First-principles data

formula; symmetry; case; functional; remark; result
Hf3S2Se2Te2; -; sheet; PBEsol; -; density of electronic states g(E) within roughly 0.4 eV on either side of the Fermi level 0.156 states/eV per atom
TaNb2N3; Amm2, orthorhombic; W_Ta, doped with 20% tungsten; PBEsol; -; density of electronic states g(E) within roughly 0.4 eV on either side of the Fermi level 0.091 states/eV per atom
fluorite-type CoSi2; -; Ni_Co, 1 out of 8; PBE; -; density of electronic states g(E) within roughly 0.4 eV on either side of the Fermi level 0.321 states/eV per atom
Ca2FeO3Cl; P4/nmm, tetragonal; -; optB88-vdW; doubtful; "density of electronic states g(E) within roughly 0.4 eV on either side of the Fermi level 0.310 states/eV per atom; spin polarisation in the vicinity of the Fermi level -57.90 %"
NiO; I4/mmm; Fe substituting for Ni, under +2.4% of biaxial strain in the (001) plane, 25% Fe; PBE; "not the ground state; doubtful"; "density of electronic states g(E) within roughly 0.4 eV on either side of the Fermi level 0.753 states/eV per atom; net magnetic moment of the simulation cell (spin only) 9.968 μ_B; highest spin magnetic moment among all atomic sites 3.822 μ_B"
CrMoN2; P-3m1, trigonal; -; PBEsol; -; density of electronic states g(E) within roughly 0.4 eV on either side of the Fermi level 0.642 states/eV per atom
1T-PtTe2; -; -; r2SCAN+D3(BJ); doubtful; density of electronic states g(E) within roughly 0.4 eV on either side of the Fermi level 0.345 states/eV per atom
CaF2-type PtGa2; -; Pb_Pt, 1 out of 8; PBEsol; -; density of electronic states g(E) within roughly 0.4 eV on either side of the Fermi level 0.371 states/eV per atom
TiVWMoS8; Pmm2, orthorhombic; -; TPSS; doubtful: the average over energy may be far from the value at the Fermi level itself, and can even change the other way; density of electronic states g(E) within roughly 0.4 eV on either side of the Fermi level 0.475 states/eV per atom
TaW2MoS8; Pmm2, orthorhombic; As_S (next to 2 Ta and 1 W), 1 out of 16; PBE+D3(BJ); -; density of electronic states g(E) within roughly 0.4 eV on either side of the Fermi level 0.286 states/eV per atom
Co9S8; I4/mmm, tetragonal; Ga_Co (6-fold site), 1 out of 18; r2SCAN; -; density of electronic states g(E) within roughly 0.4 eV on either side of the Fermi level 0.541 states/eV per atom
MoSiC2; P3m1, trigonal; B_Si (site 2 of 2), 1 out of 8; SCAN; -; density of electronic states g(E) within roughly 0.4 eV on either side of the Fermi level 0.391 states/eV per atom
MgMn6Ga3As3; P-6m2, hexagonal; -; LAK; -; "density of electronic states g(E) within roughly 0.4 eV on either side of the Fermi level 0.479 states/eV per atom; spin polarisation in the vicinity of the Fermi level -0.82 %; highest spin magnetic moment among all atomic sites 2.748 μ_B"
BiGaTe3; C2/m, monoclinic; -; PBEsol; -; density of electronic states g(E) within roughly 0.4 eV on either side of the Fermi level 0.492 states/eV per atom
CaCuP; P6_3/mmc, hexagonal; -; SCAN; doubtful; density of electronic states g(E) within roughly 0.4 eV on either side of the Fermi level 0.075 states/eV per atom
InGaPSb; P3m1; -; rSCAN; -; density of electronic states g(E) within roughly 0.4 eV on either side of the Fermi level 0.145 states/eV per atom
antiperovskite La3AlC; -; Sn_Al, 1 out of 8; revPBE+D3(BJ); -; density of electronic states g(E) within roughly 0.4 eV on either side of the Fermi level 0.669 states/eV per atom
GeGa2Sb2Te7; P3m1, trigonal; Ti_Ga (site 1 of 2), 1 out of 8; rVV10; -; density of electronic states g(E) within roughly 0.4 eV on either side of the Fermi level 0.423 states/eV per atom
HfWCGe; R3m, rhombohedral; N_C, 1 out of 7; PBEsol; -; density of electronic states g(E) within roughly 0.4 eV on either side of the Fermi level 0.425 states/eV per atom
Fe2CoNi; P4/mmm; Ga substituting for Co, 12.5% Ga; PBEsol; -; "density of electronic states g(E) within roughly 0.4 eV on either side of the Fermi level 1.047 states/eV per atom; spin polarisation in the vicinity of the Fermi level -22.36 %; net magnetic moment of the simulation cell (spin only) 53.42 μ_B; highest spin magnetic moment among all atomic sites 2.427 μ_B"
Ta3CN2; R32, rhombohedral; -; LDA (VWN); -; density of electronic states g(E) within roughly 0.4 eV on either side of the Fermi level 0.421 states/eV per atom
NbMoAs2; P-3m1, trigonal; -; PBEsol; -; density of electronic states g(E) within roughly 0.4 eV on either side of the Fermi level 0.468 states/eV per atom
TaWS4; P-6m2; neutral S vacancy (next to 3 Ta), 24-atom cell; rev-vdW-DF2; -; density of electronic states g(E) within roughly 0.4 eV on either side of the Fermi level 0.243 states/eV per atom
NiAs-type MnTe(11-20) slab; -; 4.2 Å slab; PBE; not the ground state; "density of electronic states g(E) within roughly 0.4 eV on either side of the Fermi level 0.744 states/eV per atom; spin polarisation in the vicinity of the Fermi level 9.11 %; highest spin magnetic moment among all atomic sites 4.077 μ_B"
ordered BeHf0.25Ti0.75Si; P2/m, monoclinic; neutral C_i, calculated in a cell of 24 atoms; PW91; -; density of electronic states g(E) within roughly 0.4 eV on either side of the Fermi level 0.281 states/eV per atom
AlVC2; P3m1, trigonal; Zn_Al (4-fold site), with 12.5% zinc and +2% equibiaxial strain parallel to (0001) in the ordered crystal's frame; PBE; -; density of electronic states g(E) within roughly 0.4 eV on either side of the Fermi level 0.350 states/eV per atom
LaPd2Ga3; P6/mmm, hexagonal; neutral V_La, calculated in a cell of 36 atoms; PBEsol; -; density of electronic states g(E) within roughly 0.4 eV on either side of the Fermi level 0.468 states/eV per atom
lacunar spinel GaTa4Se8; -; Nb_Ta, doped with 25% niobium; PBE; doubtful; density of electronic states g(E) within roughly 0.4 eV on either side of the Fermi level 0.404 states/eV per atom
Rb2Sc2Bi2S; I4/mmm, tetragonal; Sb_Bi, 1 out of 10; PBE; -; density of electronic states g(E) within roughly 0.4 eV on either side of the Fermi level 0.285 states/eV per atom
L21 Co2MnGa; -; Ti_Mn, 1 out of 8; PBE; -; "density of electronic states g(E) within roughly 0.4 eV on either side of the Fermi level 0.551 states/eV per atom; spin polarisation in the vicinity of the Fermi level 65.25 %; net magnetic moment of the simulation cell (spin only) 29.48 μ_B; highest spin magnetic moment among all atomic sites 2.725 μ_B"
TaWSe4; P-6m2, hexagonal; Nb_W, 1 out of 4; LDA; doubtful; density of electronic states g(E) within roughly 0.4 eV on either side of the Fermi level 0.496 states/eV per atom
Hf2Nb2CN3; Pm, monoclinic; Bi_Nb (next to 2 C and 4 N), 1 out of 8; AM05; -; density of electronic states g(E) within roughly 0.4 eV on either side of the Fermi level 0.260 states/eV per atom